compound, system, functional, remark, result
Si etch reaction in which HF2⁻(aq) accompanied by NH4⁺(aq) cleaves the Si-Si bond of the model cluster Si(SiH3)F2-SiH3, "3 extra explicit H2O, [preassociated etchant] = 1 M, associative mechanism", LC-ωPBE-D3(BJ)/SMD//B3LYP-D4, "this method missed its lab check; rough, as its top isn't a saddle; B3LYP-D4 and ωB97M-V disagree, so the saddle may be misplaced", "effective activation Gibbs energy at 25 °C (maximum rise above the lowest preceding minimum, reactants included) 85.4 kJ/mol; lg(k/s⁻¹) per bond from Eyring theory at 25 °C and c(preassociated etchant) = 1 mol/L -2.2"
the aqueous oxidation of the Si-Si bond of Si(SiH3)F2-SiH3 (a cluster model of silicon) by H2O2 with HF, "3 further explicit waters, etchant at 1 mol/L, its parts already together, multistep oxidation", PBE0-D3(BJ)/SMD//B3LYP-D4, this method missed its lab check, "effective activation Gibbs energy at 25 °C (maximum rise above the lowest preceding minimum, reactants included) 55.4 kJ/mol; lg(k/s⁻¹) per bond from Eyring theory at 25 °C and c(preassociated etchant) = 1 mol/L 3.1"
the aqueous cleavage of the B-O bond of [B(OH)F2-OSiH3]⁻ (a cluster model of borosilicate glass) by HF, "3 further explicit waters, etchant at 1 mol/L, dissociative path", PBE0-D3(BJ)/SMD//B3LYP-D4, "this method missed its lab check; rough, as its top isn't a saddle", "effective activation Gibbs energy at 25 °C (maximum rise above the lowest preceding minimum, reactants included) 71.1 kJ/mol; log10 of the per-bond transition state theory rate in s⁻¹ at 25 °C in 1 M etchant 0.3"
the aqueous cleavage of the Si-O bond of SiF3-OSi(OH)2F (a cluster model of SiO2) by acid hydrolysis with H3O⁺, "3 further explicit waters, etchant at 1 mol/L, an alternative to the lowest path found, associative path", PBE0-D3(BJ)/SMD//B3LYP-D4, "this method missed its lab check; probably too high, as the hydronium must stay beside the bond", "effective activation Gibbs energy at 25 °C (maximum rise above the lowest preceding minimum, reactants included) 73.2 kJ/mol"
aqueous cleavage of the Si-O bond of Si(OH)3-OH by two HF, "1 M pre-complexed etchant, +3 explicit H2O, associative route, alternative to the lowest route found", ωB97M-V/SMD//B3LYP-D4, this method missed its lab check, "effective activation Gibbs energy at 25 °C (maximum rise above the lowest preceding minimum, reactants included) 60.6 kJ/mol"
aqueous Si-O bond rupture in the Si(NHSiH3)2(OH)-OSiH3 cluster model of Si oxynitride with OH⁻ as the etching species, "extra explicit waters: 3, etchant: 1 M, mechanism: associative", LC-ωPBE-D3(BJ)/SMD//B3LYP-D4, this method missed its lab check, "effective activation Gibbs energy at 25 °C (maximum rise above the lowest preceding minimum, reactants included) 45.8 kJ/mol; log10 of the per-bond transition state theory rate in s⁻¹ at 25 °C in 1 M etchant 4.8"
aqueous Si-O scission with H2PO4⁻ as the etching species (Si(OSiH3)F2-OSiH3 cluster for SiO2), "3 additional explicit water molecules, 1 M etchant, associative pathway, not the lowest path found", r²SCAN-D4/SMD//B3LYP-D4, this method missed its lab check, "effective activation Gibbs energy at 25 °C (maximum rise above the lowest preceding minimum, reactants included) 39.9 kJ/mol"
"acidic Si–C hydrolysis (cluster: Si(OSiH3)(OH)2-CH3, model for: low-k SiCOH, etchant: aq. H3O⁺)", "3 additional explicit water molecules, 1 M etchant, direct pathway without an adduct, not the lowest path found", r²SCAN-D4/SMD//B3LYP-D4, "this method missed its lab check; probably too high, as the hydronium must stay beside the bond", "effective activation Gibbs energy at 25 °C (maximum rise above the lowest preceding minimum, reactants included) 174.1 kJ/mol"
Si–O bond cleavage in SiF3-OSi(OH)3 (SiO2 cluster model) by HF with HCl in aqueous solution, "3 extra explicit H2O, [preassociated etchant] = 1 M, associative mechanism", r²SCAN-D4/SMD//B3LYP-D4, this method missed its lab check, "effective activation Gibbs energy at 25 °C (maximum rise above the lowest preceding minimum, reactants included) 26.7 kJ/mol; lg(k/s⁻¹) per bond from Eyring theory at 25 °C and c(preassociated etchant) = 1 mol/L 8.1"
the aqueous cleavage of the Ti-N bond of Ti(OOH)(OH)2-NHTi(OH)3 (a cluster model of titanium nitride in peroxide) by water, "3 further explicit waters, in pure water, hydrolysis", PBE0-D3(BJ)/SMD//B3LYP-D4, "this method missed its lab check; the metal has fewer neighbors than in many solids, so may react far more easily than its film; the metal may hold too few waters; ωB97M-V's barriers on metals are below measured ones; forms with a further bridge, which can be much lower, were left out", "effective activation Gibbs energy at 25 °C (maximum rise above the lowest preceding minimum, reactants included) 25.3 kJ/mol; log10 of the Eyring rate constant per bond (s⁻¹) in pure water at 25 °C 8.4"
the aqueous cleavage of the Si-C bond of Si(OH)3-CH(SiH3)2 (a cluster model of SiC or SiCO) by water, "3 further explicit waters, in pure water, associative path", LC-ωPBE-D3(BJ)/SMD//B3LYP-D4, this method missed its lab check, "effective activation Gibbs energy at 25 °C (maximum rise above the lowest preceding minimum, reactants included) 161.8 kJ/mol; log10 of the Eyring rate constant per bond (s⁻¹) in pure water at 25 °C -15.6"
the aqueous cleavage of the Si-Sb bond of SiH2(OH)-SbH2 (a cluster model of antimony-doped silicon) by HF2⁻, "3 further explicit waters, etchant at 1 mol/L, associative path", ωB97M-V/C-PCM//B3LYP-D4, this method missed its lab check; the vibrations don't confirm a saddle, "effective activation Gibbs energy at 25 °C (maximum rise above the lowest preceding minimum, reactants included) 47.3 kJ/mol; log10 of the per-bond transition state theory rate in s⁻¹ at 25 °C in 1 M etchant 4.5"
the aqueous cleavage of the Si-O bond of Si(OH)2-O in the ring Si(OH)2O(SiH2O)3 (a cluster model of SiO2) by HF2⁻, "3 further explicit waters, etchant at 1 mol/L, associative path", r²SCAN-D4/SMD//B3LYP-D4, this method missed its lab check, "effective activation Gibbs energy at 25 °C (maximum rise above the lowest preceding minimum, reactants included) 37.3 kJ/mol; log10 of the per-bond transition state theory rate in s⁻¹ at 25 °C in 1 M etchant 6.3"
the aqueous cleavage of the Ge-N bond of Ge(OH)3-NH2 (a cluster model of the oxidised surface of a nitride of Ge) by HF, "3 further explicit waters, etchant at 1 mol/L, associative path", ωB97M-V/C-PCM//B3LYP-D4, this method missed its lab check; a structure keeps a stray imaginary mode, "effective activation Gibbs energy at 25 °C (maximum rise above the lowest preceding minimum, reactants included) 37.1 kJ/mol; log10 of the per-bond transition state theory rate in s⁻¹ at 25 °C in 1 M etchant 6.3"
scission of the Si-N bond of Si(NH2)3-N(SiH3)2 (a Si3N4 model cluster) by OH⁻ in aqueous solution, "extra explicit waters: 3, etchant: 1 M, mechanism: associative", PBE0-D3(BJ)/SMD//B3LYP-D4, this method missed its lab check; ωB97M-V's Si-N barriers are far below those from measured etch rates, "effective activation Gibbs energy at 25 °C (maximum rise above the lowest preceding minimum, reactants included) 64.4 kJ/mol; log10 of the per-bond transition state theory rate in s⁻¹ at 25 °C in 1 M etchant 1.5"
the aqueous cleavage of the Si-H bond of Si(SiH3)(PH2)(OH)-H (a cluster model of silicon with phosphorus) by HF, "3 further explicit waters, etchant at 1 mol/L, associative path", ωB97M-V/SMD//B3LYP-D4, this method missed its lab check, "effective activation Gibbs energy at 25 °C (maximum rise above the lowest preceding minimum, reactants included) 67.0 kJ/mol; log10 of the per-bond transition state theory rate in s⁻¹ at 25 °C in 1 M etchant 1.1; log k_2 (Eyring, per bond, k_2 in M⁻¹ s⁻¹, 25 °C, infinite dilution) 1.1"
breaking of the germanium–germanium bond in Ge(SiH3)2(OH)-GeH3 (a molecular model of SiGe) by the HF2⁻ ion in water, "3 additional explicit water molecules, 1 M etchant, direct pathway without an adduct, not the lowest path found", LC-ωPBE-D3(BJ)/SMD//B3LYP-D4, this method missed its lab check; ωB97M-V's barriers for Ge and SiGe are far above those from measured etch rates, "effective activation Gibbs energy at 25 °C (maximum rise above the lowest preceding minimum, reactants included) 172.6 kJ/mol"
the aqueous oxidation of the In-As bond of In(OH)2(H2O)-AsH2 (a cluster model of InAs) by HO2⁻, "3 further explicit waters, etchant at 1 mol/L, multistep oxidation", r²SCAN-D4/SMD//B3LYP-D4, "this method missed its lab check; the metal has fewer neighbors than in many solids, so may react far more easily than its film; the metal may hold too few waters; ωB97M-V's barriers on metals are below measured ones", "effective activation Gibbs energy at 25 °C (maximum rise above the lowest preceding minimum, reactants included) 65.5 kJ/mol; log10 of the per-bond transition state theory rate in s⁻¹ at 25 °C in 1 M etchant 1.3"
scission of the Si-N bond of Si(OH)3-NHSi(OH)3 (a Si3N4 model cluster) by OH⁻ in aqueous solution, "extra explicit waters: 3, etchant: 1 M, mechanism: associative", r²SCAN-D4/SMD//B3LYP-D4, this method missed its lab check; ωB97M-V's Si-N barriers are far below those from measured etch rates, "effective activation Gibbs energy at 25 °C (maximum rise above the lowest preceding minimum, reactants included) 48.2 kJ/mol; log10 of the per-bond transition state theory rate in s⁻¹ at 25 °C in 1 M etchant 4.3"
"breaking of the Sc-O bond in a cluster model of Sc2O3, ScF2(H2O)-OSc(OH)2(H2O), on reaction with F⁻ in the aqueous phase", "+3 explicit H₂O, c(etchant) = 1 mol/L, metal first coordinates the entering group, alternative to the most favorable path found", ωB97M-V/C-PCM//B3LYP-D4, "this method missed its lab check; the metal has fewer neighbors than in many solids, so may react far more easily than its film; the metal may hold too few waters; ωB97M-V's barriers on metals are below measured ones; forms with a further bridge, which can be much lower, were left out", "effective activation Gibbs energy at 25 °C (maximum rise above the lowest preceding minimum, reactants included) 62.8 kJ/mol"
aqueous cleavage of the Si-F bond of Si(OH)3-F by water (helped by NH4⁺), "extra explicit waters: 3, etchant: 1 M, mechanism: associative", DLPNO-CCSD(T)/CBS//B3LYP-D4 plus ωB97M-V/SMD solvation, this method missed its lab check, "effective activation Gibbs energy at 25 °C (maximum rise above the lowest preceding minimum, reactants included) 89.8 kJ/mol; log10 of the per-bond transition state theory rate in s⁻¹ at 25 °C in 1 M etchant -2.9"
the aqueous cleavage of the Si-Si bond of Si(SiH3)(CH3)(OH)-SiH3 (a cluster model of silicon with carbon) by HF, "3 further explicit waters, etchant at 1 mol/L, associative path", PBE0-D3(BJ)/SMD//B3LYP-D4, this method missed its lab check, "effective activation Gibbs energy at 25 °C (maximum rise above the lowest preceding minimum, reactants included) 89.5 kJ/mol; log10 of the per-bond transition state theory rate in s⁻¹ at 25 °C in 1 M etchant -2.9"
aqueous-phase scission of the indium–phosphorus bond in In(OH)2(H2O)-PH2 (a molecular model for InP) by HBr, "3 more waters included explicitly, 1 mol dm⁻³ etchant with its components already associated, metal first takes up the new ligand", DLPNO-CCSD(T)/CBS//B3LYP-D4 plus ωB97M-V/SMD solvation, "this method missed its lab check; a lower path may exist; the metal has fewer neighbors than in many solids, so may react far more easily than its film; the metal may hold too few waters; ωB97M-V's barriers on metals are below measured ones", "effective activation Gibbs energy at 25 °C (maximum rise above the lowest preceding minimum, reactants included) 124.7 kJ/mol; lg(k/s⁻¹) per bond from Eyring theory at 25 °C and c(preassociated etchant) = 1 mol/L -9.1"
the aqueous cleavage of the As-O bond of As(OH)2-OAs(OH)2 (a cluster model of the native oxide of a III-V compound of As) by OH⁻, "3 further explicit waters, etchant at 1 mol/L, a second alternative to the lowest path found, dissociative path", LC-ωPBE-D3(BJ)/SMD//B3LYP-D4, "this method missed its lab check; rough, as a constrained structure stands in for a saddle", "effective activation Gibbs energy at 25 °C (maximum rise above the lowest preceding minimum, reactants included) 71.2 kJ/mol"
aqueous cleavage of the Sn-O bond of Sn(OH)3-OSn(OH)2CH3 (a cluster model of a tin-oxo resist) by HF2⁻, "3 further explicit waters, etchant at 1 mol/L, a second alternative to the lowest path found, a path on which the metal first binds the new group", LC-ωPBE-D3(BJ)/SMD//B3LYP-D4, "this method missed its lab check; the metal has fewer neighbors than in many solids, so may react far more easily than its film; the metal may hold too few waters; ωB97M-V's barriers on metals are below measured ones; forms with a further bridge, which can be much lower, were left out", "effective activation Gibbs energy at 25 °C (maximum rise above the lowest preceding minimum, reactants included) 53.2 kJ/mol"
aqueous cleavage of the Si-O bond of Si(CH2SiH3)(OH)2-OSiH3 (a cluster model of a low-k film or a silane's monolayer) by OH⁻, "extra explicit waters: 3, etchant: 1 M, mechanism: associative", r²SCAN-D4/SMD//B3LYP-D4, this method missed its lab check, "effective activation Gibbs energy at 25 °C (maximum rise above the lowest preceding minimum, reactants included) 63.9 kJ/mol; log10 of the per-bond transition state theory rate in s⁻¹ at 25 °C in 1 M etchant 1.6"
"Si(NH2)3–NHBH2 + H2O (aqueous Si–N cleavage, SiBN cluster model)", "alternative associative route rather than the lowest found, in neat water with 3 additional explicit waters", ωB97M-V/C-PCM//B3LYP-D4, this method missed its lab check; ωB97M-V's Si-N barriers are far below those from measured etch rates, "effective activation Gibbs energy at 25 °C (maximum rise above the lowest preceding minimum, reactants included) 107.8 kJ/mol"
the aqueous cleavage of the Si-C bond of Si(CH3)3-CH3 (a cluster model of a low-k organosilicate) by acid hydrolysis with H3O⁺, "3 further explicit waters, etchant at 1 mol/L, an alternative to the lowest path found, direct path with no adduct", LC-ωPBE-D3(BJ)/SMD//B3LYP-D4, "this method missed its lab check; probably too high, as the hydronium must stay beside the bond", "effective activation Gibbs energy at 25 °C (maximum rise above the lowest preceding minimum, reactants included) 161.6 kJ/mol"
reaction of Si(OH)3-OH with HCl in water that breaks the Si-O bond, "3 extra explicit H2O, [preassociated etchant] = 1 M, associative mechanism", DLPNO-CCSD(T)/CBS//B3LYP-D4 plus ωB97M-V/SMD solvation, this method missed its lab check, "effective activation Gibbs energy at 25 °C (maximum rise above the lowest preceding minimum, reactants included) 70.4 kJ/mol; lg(k/s⁻¹) per bond from Eyring theory at 25 °C and c(preassociated etchant) = 1 mol/L 0.5"
the aqueous cleavage of the Si-N bond of Si(OSiH3)2(NH2)-NHSiH3 (a cluster model of silicon oxynitride) by water, "3 further explicit waters, in pure water, an alternative to the lowest path found, associative path", ωB97M-V/C-PCM//B3LYP-D4, this method missed its lab check; ωB97M-V's Si-N barriers are far below those from measured etch rates, "effective activation Gibbs energy at 25 °C (maximum rise above the lowest preceding minimum, reactants included) 95.9 kJ/mol"
the aqueous oxidation of the Ge-H bond of Ge(GeH3)2F-H (a cluster model of germanium) by peracetic acid, "3 further explicit waters, etchant at 1 mol/L, multistep oxidation", PBE0-D3(BJ)/SMD//B3LYP-D4, "this method missed its lab check; B3LYP-D4 and ωB97M-V disagree, so the saddle may be misplaced; ωB97M-V's barriers for Ge and SiGe are far above those from measured etch rates", "effective activation Gibbs energy at 25 °C (maximum rise above the lowest preceding minimum, reactants included) 99.1 kJ/mol; log10 of the per-bond transition state theory rate in s⁻¹ at 25 °C in 1 M etchant -4.6"
Si-Si bond cleavage in Si(OH)3-SiH3 (a cluster model of silicon) by OH⁻ in aqueous solution, "no further explicit waters, etchant at 1 mol/L, associative path", PBE0-D3(BJ)/SMD//B3LYP-D4, "this method missed its lab check; with so few waters the separated reactants lie too high, so the etchant seems too reactive", "effective activation Gibbs energy at 25 °C (maximum rise above the lowest preceding minimum, reactants included) 59.1 kJ/mol; log10 of the per-bond transition state theory rate in s⁻¹ at 25 °C in 1 M etchant 2.4"